Calculated properties

At the r²SCAN on HSE06 geometries level, a defect pair of a B-for-Si substitution and a Cl-for-C substitution (BSi–ClC) in 4H-SiC (4H polytype, charge -1, spin 1/2, on the hexagonal site of C and the quasi-cubic site of Si, about C1 symmetry, nucleus: Si with 4 C at 1.88 to 1.90 Å, 2.67 Å from the atom with the most spin) shows a Voronoi spin population of the atom of 0.059 electrons.
At the DD-RSH-CAM level, a Mo-for-Ga substitution (MoGa) in ordered Ga0.25Al0.75P [P-43m, cubic] (alloy with ordered site occupancies) shows a ZPL (h⁺ capture at q = 0) of 1.38 eV, a dFC (hole capture, initial charge state 0) of 0.23 eV, an average phonon energy ⟨ħω⟩ for hole trapping at a defect of charge 0 of 42 meV, a lower bound to the Huang-Rhys S factor for hole capture at a centre in charge state 0 of 5.5, a classical barrier for nonradiative hole capture in charge state 0 of 1.45 eV and an emission peak energy for radiative hole capture in charge state 0 of 1.15 eV.
At the r²SCAN+rVV10 level, Ti(NMe2)4 adsorbed on bare Pd(111) (coverage 0.95 per nm², intact) shows a closest bonding distance of adsorbate Ti to surface Pd of 2.76 Å, a closest bonding distance of adsorbate N to surface Pd of 2.13 Å, a maximum adsorption-induced Ti–N bond length change of 0.126 Å, a maximum adsorption-induced C–N bond length change of 0.025 Å and a maximum adsorption-induced C–H bond length change of -0.012 Å.
At the ωB97M-V//ωB97X-D3(BJ) level, the gas-phase dissociative ionization e⁻ + WCl5(OtBu) → WCl4(OtBu) + Cl⁺ + 2 e⁻ (remark: not checked against measurements) shows a thermodynamic threshold energy at 0 K of 15.04 eV.
At the r²SCAN+rVV10 level, a shorted capacitor of polar (Pca21) Hf0.5Zr0.5O2 (001) on Ti-ended TiN(111) and under Au(111) (8 cation planes thick, ordered alloy, rock-salt TiN and fcc Au strained to fit the film, abrupt single-domain model, polarization counted from cubic fluorite) (remark: not checked against measurements; an electrode reconstructed; such voltages were far off in lab checks, mostly with the wrong sign) shows a Vbi at D = 0 (top electron barrier minus bottom) of 2.00 V.
According to r2SCAN, Pt on Ge's site in diamond-cubic Ge [Fd-3m] (at the measured lattice, charge 0) (remark: the ground state's spin is unsure) has a Bader charge of one Ge atom 2.4 Å from the defect center (lower value of the 2 types at that distance) of 0.07 e, an average Bader charge of 3 Ge atoms 2.4 Å from the defect center (higher-valued of 2 types at that distance) of 0.24 e, a mean Bader charge per atom for 9 Ge atoms lying 3.9 Å from the defect center of 0.00 e, a mean Bader charge per atom for 3 Ge atoms lying 4.2 Å from the defect center of -0.01 e and a net atomic charge from Bader analysis for one Ge atom 4.9 Å from the center of the defect of 0.00 e.
At the harmonic transition-state theory on rev-vdW-DF2 level, the surface reaction SiH2I2* → SiHI2* + H* over NiSi(111) (Ni/Si termination) at an iPr-amd coverage of 1.3 per nm² (1.54 nm² cell, iPr-amd: N,N'-diisopropylacetamidinate) (remark: this method missed its lab check on clean surfaces' barriers; any barrier to entering the layer is left out) shows a base-10 logarithm of the reaction probability per incident gas molecule at 300 °C, if not blocked by the layer of -0.4.
At the r²SCAN+rVV10 on rescaled r²SCAN geometries level, F at a vacancy trap on the Al sublattice of Ti2AlN [P63/mmc, hexagonal] (F neighboring 3 Ti, incl. Al vacancy formation, μ_F from F2(g), μ_Al from pure Al) (remark: not checked against measurements) shows a heat of solution without zero-point correction of -1.42 eV and an energy of solution corrected for zero-point vibrations using r2SCAN frequencies of -1.38 eV.
At the LDA level, α-In2Se3-type Ga2SSe2 QL, atomic order Se-Ga-S-Ga-Se (bottom first) (relaxed from a polar starting structure with the fourfold-coordinated metal at the bottom and the sixfold-coordinated one on top) (remark: not checked against measurements) shows a unit-cell parameter of 3.691 Å, a thickness d (outermost atomic plane to outermost atomic plane) of 6.06 Å, a height of the middle anion above the metals' mean of 0.357 Å, a vertical 2D polarization (up is positive) of -11.85 pC/m and an electrostatic potential difference (top vacuum minus bottom vacuum) of -1.338 V.
According to r²SCAN+rVV10 on rev-vdW-DF2 geometries, an ordered monolayer of the phosphonic acid C11H25O4P (R-PO(OH)2 → RPO3H* + H*, R = 11-hydroxyundecyl, H* on a surface anion) on bare rutile TiO2(110) (3.49 molecules per nm², 2 per cell) (remark: not checked against measurements; sensitive to the slab's thickness; protons moved, so the layer isn't quite the equation's product) has an average reaction energy per adsorbate (uncoated surface and gas as reference, negative = favourable) of -3.63 eV.
At the rev-vdW-DF2 level, C2H4(ads) on Rh(100) (A = 1.16 nm²) shows a work function at an adsorbate density of 3.4 nm⁻² of 4.42 eV, a q_Bader per adsorbate (average, 3.4 nm⁻²) of -0.15 e, a work function at an adsorbate density of 4.3 nm⁻² of 4.34 eV, a q_Bader per adsorbate (average, 4.3 nm⁻²) of -0.17 e, a work function at an adsorbate density of 5.2 nm⁻² of 4.17 eV and a q_Bader per adsorbate (average, 5.2 nm⁻²) of -0.20 e.
According to ωB97X-D3(BJ), the transition state of the gas-phase protolysis Pt(MeCp)(CH3)3 + CH3CH2OH → Pt(CH3CH2O)(CH3)3 + MeCpH (singlet path; MeCpH: 1-methylcyclopentadiene) has a breaking Pt–C bond length of 2.40 Å, a Mayer bond order of the breaking Pt–C bond of 0.61, a breaking H–O bond length of 1.43 Å, a Mayer bond order of the breaking H–O bond of 0.24, a distance between the Pt and O atoms of the bond being made of 2.11 Å and a Mayer bond order of the developing platinum–oxygen bond of 0.40.
According to r²SCAN+rVV10, wurtzite-type GaN with zinc substituted on 25% and tin on 25% of the cation sites (zero pressure, one Ga24Zn12Sn12N48 SQS) (remark: this method missed its lab check; the gap is narrow, which makes responses unsure) has a basal-plane high-frequency permittivity ε∞,11, 3 ∥ c of 7.01 and an ε∞,∥ of 7.36.
At the r²SCAN+rVV10 level, the reaction Ta-N + H2 → Ta-H + H-N of one molecule with one Ta-N bond in Ta3N5 glass (at one 2.2 Å bond picked for a low transition state and for a low product, with the attacked Ta bonded to 6 N, and the leaving N to 3 Ta at angles of 94° and 172° to the bond, before the molecule comes) (remark: a learned potential made the glass) shows a net atomic charge on the attacked Ta (Bader) of 2.58 e and a leaving N Bader charge of -1.48 e.
At the r2SCAN level, BN [P63mc] (wurtzite structure, in tension along [2-1-10], other stresses relaxed) shows a volume change at 15% tensile strain of 12.1 %.
According to HSE06, Ti in an interstitial position (Ti_i) in zinc-blende GaAs (charge +2, spin 1, about C3v symmetry, nucleus: Ga with 4 As at 2.36 to 2.53 Å and 1 Ti at 2.71 Å, 2.71 Å from the atom with the most spin) (remark: the isotropic part lacks core polarization) has a ⁶⁹Ga A-tensor eigenvalue of least magnitude of -11.5 MHz, a middle principal value of A(⁶⁹Ga) by magnitude of -12.0 MHz and a largest-magnitude principal value of the ⁶⁹Ga hyperfine tensor of -12.0 MHz.